formula; space group; case; theory; bulk modulus B [GPa]
InSc2Ti; #123; fixed Sc2ZrIn cell; DFT-r2SCAN; 58
H3Ru; #221; -; WC; 243